compound, symmetry, theory, formation energy [eV per atom]
In3Ga2As4Bi, No. 160, r2SCAN, -0.3